{"formula": "ZrNiAl-type LaPdSn", "case": "(10-10) slab, 13.1 Å film", "xc": "HSE06 hybrid DFT", "work function [eV]": 2.70}
{"formula": "PdPtGe", "sg": "P3m1", "case": "(11-20) slab, 6.1 Å film", "xc": "DFT-LDA", "work function [eV]": 5.02}
{"formula": "MoNi8", "sg": "I4/mmm", "case": "(100) slab, 3.7 Å film", "xc": "DFT (PBEsol)", "work function [eV]": 4.79}
{"formula": "Be2Hf", "sg": "P6/mmm", "case": "(11-20) slab, 3.8 Å film", "xc": "optB86b-vdW", "work function [eV]": 4.36}